Computed values

- PbInScCl6 (space group No. 149): PBEsol (remark: without LO-TO splitting) highest Γ-point phonon frequency 270 cm^-1
- In2Zn5S8 (space group No. 119), +0.8% [110] uniaxial strain: r2SCAN hole effective mass (harmonic mean over directions) 0.564 mₑ
- Ni5Ba6O15 (space group No. 155), external pressure of 6 GPa: BEEF-vdW atomic volume 13.7 Å3/atom
- Hf2Zr2NbS10 (space group P3m1), +0.5% biaxial strain in the (0001) plane: rev-vdW-DF2 atomic volume 21.8 Å3/atom
- BiLa2As (space group No. 123), external pressure of 2 GPa: LDA electronic density of states near the Fermi level (within about 0.2 eV) 0.114 states/eV per atom
- RhIr3CaSr (space group No. 166): LAK (remark: doubtful: it includes the strain energy of another functional's geometry) formation energy from the elements -0.44 eV atom⁻¹
- Sc3SbIn2F14 (space group No. 44), external pressure of 5 GPa: sX-LDA calculated E_gap 4.31 eV
- Co6TiTa (space group No. 25), (001) plane strained biaxially by -2%: PBEsol longest Ti bond length in the first coordination shell 2.660 Å, ε⊥ (normal to the (001) plane) 2.102 %
- NiPd3Ti2Ge3 (space group No. 38), (001) biaxial strain, ε∥ = -2.25%, ε⊥ = 0: optB88-vdW electronic density of states near the Fermi level (within about 0.2 eV) 0.904 states/eV per atom
- CoPS (space group No. 31): WC energy per atom referenced to the Pca21 structure 14.38 meV per atom
- InLiCs2Cl6 (space group No. 225): r2SCAN bulk modulus B 25 GPa
- Pb2FeBiO6 (space group Fm-3m): LAK largest single-site spin moment (m_max) 4.122 μ_B